First-principles data

Ba2HgSOBr2 in Cm
functional: HSE06
calculated band-gap energy: 3.9 eV

CdBiP in I212121
functional: r²SCAN
calculated band-gap energy: 0.0 eV

titanium nickel germanide TiNiGe in P4/nmm
functional: rSCAN
formation energy per atom: -0.7 eV per atom

BaHBrCl in Pm, +1% biaxial strain in the (001) plane
functional: GGA-PBEsol
volume: 26 Å^3/atom

CsGeO6I in P312, on the lattice of RbGeO6I
functional: r²SCAN
mean nearest-neighbour (NN) spacing: 2.000 angstrom
average distance from the Cs site to its 6 nearest neighbors: 2.895 angstrom

ordered W0.5Mo0.5Si0.5Ge1.5 in Amm2
functional: r²SCAN
dimensionless electron–phonon coupling λel-ph: 0.120
electron mean free path at 300 K: 27.35 nm

BeZn2STe2 in P63mc, -1.5% biaxial strain in the (11-20) plane
functional: HSE06
lowest optical phonon frequency at Γ (imaginary shown as negative): 29.56 cm-1

AlNi intermetallic in Cmmm
functional: BEEF-vdW
average DOS within approximately ±0.4 eV of the Fermi level: 0.427 states/eV per atom

ordered Sn2.5Ge0.5SiC in Cm
functional: AM05
formation energy per atom: 0.5 eV per atom

LaCo intermetallic in Cmcm
functional: r²SCAN
volume: 23 Å^3/atom

Mn3Pb intermetallic in Fm-3m
functional: r²SCAN
remark: not the ground state; without LO-TO splitting
highest phonon wavenumber at q = 0 (without LO–TO splitting): 171 cm-1

β-PtO2 in Pnnm, -1.5% uniaxial strain along [001]
functional: GGA-PBEsol
remark: without LO-TO splitting
highest phonon wavenumber at q = 0 (without LO–TO splitting): 706 cm-1
expt.: unstrained PtO2 (α, P-3m1): highest zone-centre phonon = 560 cm⁻¹ (Eg, highest of Raman-active modes only, Raman scattering)

BaEu4Na intermetallic in P4/mmm
functional: PET-OMat-S (machine-learned potential)
shear modulus (VRH average): 5.59 GPa
polycrystalline Young's modulus (Hill): 14.51 GPa
C11: 23.48 GPa
C12: 0.98 GPa
C13: 10.93 GPa
C33: 15.06 GPa

Lu2TiO5 in C2/c
functional: AK13
remark: doubtful
average electron effective mass: 4.14 m_0

CGeSi4 in P3m1
functional: r²SCAN
lowest optical phonon frequency at Γ (imaginary shown as negative): 70.85 cm-1

ScAuZn2 in Fm-3m
functional: optB86b-vdW
average DOS within approximately ±0.2 eV of the Fermi level: 0.307 states/eV per atom
⟨vF⟩: 6.501 10⁵ m/s

Rb2N3I in P4/mbm
functional: revM06
calculated minimum direct energy gap: 6.656 eV

ordered InP0.5As0.25Sb0.25 in P-42m
functional: GGA-PBEsol
shear modulus (VRH average): 25.75 GPa
polycrystalline Young's modulus (Hill): 66.97 GPa
C11: 78.33 GPa
C12: 44.62 GPa
C13: 44.37 GPa
C33: 79.99 GPa

K2H6GeO6 in R-3
functional: TASK
average electron effective mass: 0.54 m_0

ZnMoPt6 intermetallic in P4/mmm
functional: HSE06
calculated band-gap energy: 0.0 eV

potassium cobalt oxide KCoO2 in P4/nmm
functional: GGA-PBEsol
remark: not the ground state
magnetic moment: 1.0 μB per atom

MnCo2Sn intermetallic in Fm-3m
functional: HSE12s
average DOS within approximately ±0.2 eV of the Fermi level: 0.260 states/eV per atom
DOS spin polarization near EF: -37.39 %
largest on-site spin moment: 4.387 μB
expt.: ordered moment = 3.6 μB (L2_1, for Mn)

In5NP2As2 in R3m, at 3 GPa
functional: r²SCAN
cell length a: 4.052 angstrom
unit-cell parameter c: 50.00 angstrom
D_calc: 5.604 g/cm³
mean nearest-neighbour (NN) spacing: 2.435 angstrom
minimum distance from In to its nearest neighbors: 2.148 angstrom
d_max from In to its first coordination shell: 2.593 angstrom

NaMgAsO4 in I-4, at 10 GPa
functional: HISS
calculated band-gap energy: 7.3 eV